DFT results

Crystal	Case	Method	Remark	Binding energy E_b of the carbon 1s level with respect to the vacuum level of the surface without adsorbates (calibrated to one measured line) [eV]
amorphous SiO2 with 4.1 OH per nm²	C atom (in C4H8O; bonded to 2 H and 2 C; C-C 1.51 to 1.52 Å) of reacted butanal (inserted into a surface Si-O bond), coverage 0.69 per nm²	PBEsol ΔSCF on r2SCAN+rVV10 geometries	its lab check passed, but had no case like this; one small patch, and a learned potential made the glass; the surface is metastable, as it has a lower form; other products may be lower	290.48